DFT results

Crystal	Functional	Remark	Result
trigonal Sb2Te(0001)/cubic NiSi2(111) junction	r2SCAN+rVV10	-	W_sep 0.68 J m⁻²; shortest nearest-neighbor distance across the interface 2.70 Å; work function difference (Sb2Te minus NiSi2) -0.33 eV
P-4m2 AlGaAs2(112) [zincblende (110)] on I-42d ZnSiAs2(110), fit 3	r2SCAN+rVV10	-	W_sep 1.78 J m⁻²; distance between the closest film and substrate atoms 2.38 Å; dipole-induced energy shift at the interface -0.10 eV
Pt(001)/SnO2(100) interface	r2SCAN+rVV10	this method failed a lab check: a work of adhesion's change between two substrates	W_sep 1.46 J m⁻²; work of adhesion (capped at twice the metal surface energy) 1.46 J m⁻²; Young contact angle θY 115 °
Pa-3 PdSb2(100) on Imma SiB3(100)	r2SCAN+rVV10	this method failed a lab check: work of separation	W_sep 2.81 J m⁻²
cubic LaS(100)/SiC(110) [F-43m] junction	r2SCAN+rVV10	this method failed a lab check: work of separation	W_sep 1.79 J m⁻²
tetragonal Ga2AsP(100) [zincblende (110)]/orthorhombic Sb2S3(100) junction	r2SCAN+rVV10	-	W_sep 0.35 J m⁻²; shortest nearest-neighbor distance across the interface 2.48 Å; dipole-induced potential shift at the interface 0.80 eV
cubic LaPd3(110)/cubic ZnS(110) junction	r2SCAN+rVV10	this method failed a lab check: work of separation	W_sep 1.42 J m⁻²
trigonal MgBe2N2(0001)/cubic Li2O(111) junction	r2SCAN+rVV10	-	W_sep 0.36 J m⁻²; shortest nearest-neighbor distance across the interface 2.51 Å; dipole-induced potential shift at the interface 0.27 eV
I41/amd Sn(100) on Pm-3m NiAl(110)	r2SCAN+rVV10	-	W_sep 1.57 J m⁻²; shortest nearest-neighbor distance across the interface 2.55 Å; work function difference (Sn minus NiAl) -0.68 eV
tetragonal Sr3Ti2O7(001)/rhombohedral MoS2(0001) junction	r2SCAN+rVV10	-	W_sep 0.45 J m⁻²; shortest nearest-neighbor distance across the interface 3.20 Å; dipole-induced potential shift at the interface -0.79 eV
P42/mnm GeO2(100) on Amm2 BaTiO3(100)	r2SCAN+rVV10	-	W_sep 1.08 J m⁻²; shortest nearest-neighbor distance across the interface 1.81 Å; dipole-induced potential shift at the interface 1.21 eV
Fm-3m Rh2P(111) on P63/mmc CaIn2P2(0001)	r2SCAN+rVV10	this method failed a lab check: work of separation	W_sep 2.89 J m⁻²